alpha-quartz SiO2, P_Si-H_i pair, charge 0, C1 symmetry, local vibrational mode: the 2nd highest of 6, a bend or wag of H across its bond to P | r2SCAN | ¹⁶O → ¹⁸O isotope shift of the harmonic frequency for an O atom 1.60 Å from the defect P atom -4.2 cm⁻¹
alpha-Al2O3 (R-3c), C on O's site next to Zr on Al's site, charge -1, C1 symmetry, local vibrational mode: the 2nd highest of 2 | r2SCAN (remark: its lab check passed, but had no case like this; may lie within the host's longitudinal optical band) | ¹²C→¹³C isotope shift of the harmonic frequency for the defect's C atom -20.5 cm⁻¹
InGaZnO4 (P2/m), N_O-v_In pair, Ga and Zn ordered in rows, charge +4, C1 symmetry, local vibrational mode: the highest of 5 | r2SCAN (remark: its lab check passed, but had no case like this; the structure may be metastable in r2SCAN) | Δω_harm (¹⁴N → ¹⁵N at the defect N) -35.4 cm⁻¹ | ¹⁶O → ¹⁸O isotope shift of the harmonic frequency for an O atom 1.23 Å from the defect N atom -16.2 cm⁻¹
monoclinic Ga2O3, C_i, charge +2, C1 symmetry, local vibrational mode: the 3rd highest of 3 | r2SCAN (remark: its lab check passed, but had no case like this; may lie within the host's longitudinal optical band) | ¹²C→¹³C isotope shift of the harmonic frequency for the defect's C atom -5.3 cm⁻¹
m-ZrO2, C_O-H_i pair, charge +3, at a 3-fold site of O, C1 symmetry, local vibrational mode: the 4th highest of 5, mainly a stretch of O-C | r2SCAN (remark: its lab check passed, but had no case like this) | ¹²C→¹³C isotope shift of the harmonic frequency for the defect's C atom -22.2 cm⁻¹ | ¹⁶O → ¹⁸O isotope shift of the harmonic frequency for an O atom 1.44 Å from the defect C atom -18.0 cm⁻¹
wurtzite GaN (P63mc), B on Ga's site next to Mg on Ga's site, charge -1, C1 symmetry, local vibrational mode: the 7th highest of 8, in a phonon gap | r2SCAN (remark: its lab check passed, but had no case like this) | ¹¹B→¹⁰B isotope shift of the harmonic frequency for the defect's B atom 4.5 cm⁻¹
HfZrO4 (Pc), H_i-O_i pair, polar orthorhombic phase, Hf and Zr in alternate (001) planes, charge -1, at a 3-fold site of O, C1 symmetry, local vibrational mode: the highest of 3 found about its light atoms, mainly a stretch of O-H | r2SCAN (remark: further local modes may be missing; rough, as the stretch pulls hard on its neighbours) | harmonic frequency shift on replacing the defect's hydrogen with deuterium -891.0 cm⁻¹ | H/D wavenumber ratio in the harmonic approximation on deuteration of the defect 1.374 | harmonic ¹⁶O → ¹⁸O isotope shift for the defect O atom -10.3 cm⁻¹
cubic Y2O3 (Ia-3), Ge_Y-N_O pair, charge +4, C1 symmetry, local vibrational mode: the highest of 4 found about its light atoms | r2SCAN (remark: its lab check passed, but had no case like this) | Δω_harm (¹⁴N → ¹⁵N at the defect N) -19.8 cm⁻¹
monoclinic HfO2 (P21/c), C on O's site next to Nb on Hf's site, charge -1, at a 4-fold site of O, C1 symmetry, local vibrational mode: the only one, mainly a stretch of Nb-C | r2SCAN (remark: its lab check passed, but had no case like this) | ¹²C→¹³C isotope shift of the harmonic frequency for the defect's C atom -29.4 cm⁻¹
4H-SiC (P63mc), Cl on C's site next to interstitial H, 4H polytype, charge -1, C1 but nearly Cs symmetry, local vibrational mode: the highest of 3, mainly a stretch of Si-H | r2SCAN | harmonic frequency shift on replacing the defect's hydrogen with deuterium -621.3 cm⁻¹ | H/D wavenumber ratio in the harmonic approximation on deuteration of the defect 1.397
diamond cubic Si (Fd-3m), interstitial B, charge -1, C1 but nearly Cs symmetry, local vibrational mode: the 2nd highest of 3, mainly a stretch of Si-B | r2SCAN | ¹¹B→¹⁰B isotope shift of the harmonic frequency for the defect's B atom 19.0 cm⁻¹
hafnon (HfSiO4), Y_Hf-H_i pair, charge 0, C1 symmetry, local vibrational mode: the 3rd highest of 4, in a phonon gap | r2SCAN (remark: its lab check passed, but had no case like this) | ¹⁶O → ¹⁸O isotope shift of the harmonic frequency for an O atom 0.99 Å from the defect H atom -17.5 cm⁻¹
Cu2O (Pn-3m), interstitial H next to interstitial H, charge 0, C1 symmetry, local vibrational mode: the highest of 6 found about its light atoms, mainly a stretch of O-H | r2SCAN (remark: the structure may be metastable in r2SCAN; the defect has a further local mode, which wasn't calculated) | change in harmonic vibrational wavenumber upon substituting deuterium for both hydrogen atoms in the defect -917.1 cm⁻¹ | harmonic isotopic frequency ratio ω_H/ωD (D substituted at both H sites of the defect) 1.374 | ¹⁶O → ¹⁸O isotope shift of the harmonic frequency for an O atom 0.98 Å from the defect H atom -11.1 cm⁻¹
2H-WSe2, N_Se-H_i pair, 2H polytype, at the measured lattice, charge 0, C3v symmetry, local vibrational mode: the highest of 5, mainly a stretch of N-H | r2SCAN | harmonic frequency shift on replacing the defect's hydrogen with deuterium -928.0 cm⁻¹ | H/D wavenumber ratio in the harmonic approximation on deuteration of the defect 1.366 | Δω_harm (¹⁴N → ¹⁵N at the defect N) -7.9 cm⁻¹
alpha-Ge, O_i-O_i pair, at the measured lattice, charge 0, Cs symmetry, local vibrational mode: the 4th highest of 4, shared by the defect's O and O | r2SCAN | ¹⁶O → ¹⁸O isotope shift of the harmonic frequency (both defect O atoms substituted) -19.3 cm⁻¹
wurtzite AlN (P63mc), interstitial N, charge +1, Cs symmetry, local vibrational mode: the only one, mainly a stretch of N-N | r2SCAN | Δω_harm (¹⁴N → ¹⁵N at the defect N) -25.7 cm⁻¹ | harmonic mode shift Δν on ¹⁵N labelling of one ¹⁴N site 1.27 Å away from the defect N -24.3 cm⁻¹
zincblende GaAs, Si_As, charge -1, Td symmetry, local vibrational mode: the only one, 3-fold degenerate | r2SCAN | change in harmonic wavenumber when the defect's silicon-28 atom is replaced by silicon-30 -10.5 cm⁻¹
2H-MoS2 (P63/mmc), C_S-H_i pair, 2H polytype, at the measured lattice, charge -1, C3v symmetry, local vibrational mode: the highest of 5, mainly a stretch of C-H | r2SCAN | harmonic frequency shift on replacing the defect's hydrogen with deuterium -816.5 cm⁻¹ | H/D wavenumber ratio in the harmonic approximation on deuteration of the defect 1.359 | ¹²C→¹³C isotope shift of the harmonic frequency for the defect's C atom -9.5 cm⁻¹
rutile SnO2 (P42/mnm), vacancy of Sn next to interstitial H, charge -3, C1 but nearly Cs symmetry, local vibrational mode: the 3rd highest of 3 found about its light atoms, mostly of atoms other than the defect's H, in a phonon gap | r2SCAN (remark: its lab check passed, but had no case like this; further local modes may be missing) | harmonic frequency shift on replacing the defect's hydrogen with deuterium -5.4 cm⁻¹ | H/D wavenumber ratio in the harmonic approximation on deuteration of the defect 1.013
beta-Si3N4 (P63/m), Mg_Si-P_Si pair, charge 0, C1 symmetry, local vibrational mode: the only one, mainly a stretch of N-P | r2SCAN | isotopic shift in harmonic frequency on replacing ¹⁴N with ¹⁵N at a site 1.57 Å from the defect's P -27.9 cm⁻¹
wurtzite ZnO, Sn_Zn-H_i pair, charge +1, Cs symmetry, local vibrational mode: the 2nd highest of 4, a bend or wag of H across its bond to O | r2SCAN | harmonic frequency shift on replacing the defect's hydrogen with deuterium -235.4 cm⁻¹ | H/D wavenumber ratio in the harmonic approximation on deuteration of the defect 1.350 | ¹⁶O → ¹⁸O isotope shift of the harmonic frequency for an O atom 0.97 Å from the defect H atom -2.3 cm⁻¹
bixbyite In2O3 (Ia-3), interstitial H next to interstitial O, charge +1, C1 symmetry, local vibrational mode: the 2nd highest of 4, a bend or wag of H across its bond to O | r2SCAN | harmonic frequency shift on replacing the defect's hydrogen with deuterium -392.1 cm⁻¹ | H/D wavenumber ratio in the harmonic approximation on deuteration of the defect 1.404